First-principles data

RbInW2O8 (rubidium indium tungsten oxide) [#164] by DFT (r2SCAN) -> calculated Eg^dir 5.25 eV
Cu3CdGaS4 [Fmm2] by DFT (r2SCAN) -> calculated Eg^dir 0.41 eV
Zn3AsICl2 [Pm] by hybrid DFT (HSE06) -> calculated Eg^dir 2.28 eV
gamma-CuI by r²SCAN+rVV10 -> calculated Eg^dir 1.67 eV [experimental value: band gap 3.1 eV (zincblende)]
Ga2I3 [P21/c] by HSE06+D3 -> calculated Eg^dir 3.13 eV, mass density 4.79 g cm⁻³, energy above the lowest-energy combination of other phases -11 meV per atom
BeNiF6 [Pbca] by hybrid DFT (HSE06) -> calculated Eg^dir 3.85 eV
antifluorite Na2O by hybrid DFT (HSE06) -> calculated Eg^dir 3.50 eV
Hg2PtCl7 (mercury platinum chloride) [#2] by hybrid DFT (HSE06) -> calculated Eg^dir 1.67 eV
CaTe (calcium telluride) [#194] by hybrid DFT (HSE06) -> calculated Eg^dir 2.85 eV
BaMg2Al2N4 (barium magnesium aluminum nitride) [#8] by hybrid DFT (HSE06) -> calculated Eg^dir 3.58 eV
Ba2CuFeO5 (barium copper iron oxide) [#123] by r²SCAN+U -> calculated Eg^dir 0.43 eV
NaVMoO6 (sodium vanadium molybdenum oxide) [#11] by hybrid DFT (HSE06) -> calculated Eg^dir 4.25 eV
Lu2CBr2 [#166] by hybrid DFT (HSE06) -> calculated Eg^dir 1.82 eV
Na2ZrO3 (sodium zirconium oxide) [#12] by hybrid DFT (HSE06) -> calculated Eg^dir 6.14 eV
Au2ZrBr6 (gold zirconium bromide) [#12] by hybrid DFT (HSE06) -> calculated Eg^dir 2.30 eV
RhBO3 [#167] by hybrid DFT (HSE06) -> calculated Eg^dir 3.27 eV
CaAu2S2 (calcium gold sulfide) [#141] by hybrid DFT (HSE06) -> calculated Eg^dir 2.08 eV
CsBi2F7 [C2/c] by DFT (r2SCAN) -> calculated Eg^dir 5.66 eV
GdLuAl2O6 (gadolinium lutetium aluminum oxide) [#31] by DFT (r2SCAN) -> calculated Eg^dir 5.10 eV
Rb2Li3InS4 (rubidium lithium indium sulfide) [#93] by DFT (PBEsol) -> calculated Eg^dir 2.69 eV
Ba5Te2O11 [#12] by hybrid DFT (HSE06) -> calculated Eg^dir 4.16 eV
Tl3SbTeS2 [#19] by HSE06+D3 -> calculated Eg^dir 1.51 eV, mass density 7.68 g cm⁻³, energy above the lowest-energy combination of other phases 34 meV per atom
Sr3Sn4Se7 (strontium tin selenide) [#1] by DFT (r2SCAN) -> calculated Eg^dir 1.03 eV
PbErBiO4 (lead erbium bismuth oxide) [#84] by DFT (r2SCAN) (remark: 4f levels left out) -> calculated Eg^dir 3.01 eV